Simulation summary

| formula | space group | case | functional | remark | isotropic ³¹P hyperfine coupling constant [MHz] | ³¹P anisotropic hyperfine coupling constant b (A∥ = a + 2b) [MHz] |
|---|---|---|---|---|---|---|
| zinc-blende GaP | F-43m | N on P's site next to a vacancy of Ga, charge -2, spin 1/2, about C1 symmetry, nucleus: P with 4 Ga at 2.36 to 2.41 Å, 7.45 Å from the atom with the most spin | DD-PBE0 on HSE06 geometries | the isotropic part lacks core polarization | 28.3 | 13.2 |